Computed values

Q: What does HSE06+BSE give for GaNbO4 (C2/m)?
A: The binding energy of the first direct exciton is 1.017 eV, the first bright exciton energy E$_X$ is 4.677 eV and the refractive index n at 589 nm with electron-hole interaction is 2.153.

Task: estimate the G0W0+BSE result for tetragonal Cl$_6$Na$_2$Zr (I4/m).
Answer: binding energy of the first direct exciton 1.848 eV, first bright exciton energy E$_X$ 4.644 eV and refractive index n at 589 nm with electron-hole interaction 1.787

In experiments on O2Ti (phase not stated), the refractive index is 2.584 (single crystal). In experiments on O2Ti (rutile, P42/mnm), the exciton binding energy is 6 meV.
Task: estimate the HSE06+BSE result for orthorhombic O$_2$Ti (Pna2$_1$).
Answer: binding energy of the first direct exciton 1.031 eV, first bright exciton energy E$_X$ 3.978 eV and refractive index n at 589 nm with electron-hole interaction 1.958

Task: estimate the HSE06+BSE result for trigonal CsF$_6$RbTe (P3) ((0001) plane strained biaxially by -0.5%).
Answer: binding energy of the first direct exciton 2.136 eV, first bright exciton energy E$_X$ 4.065 eV and refractive index n at 589 nm with electron-hole interaction 1.690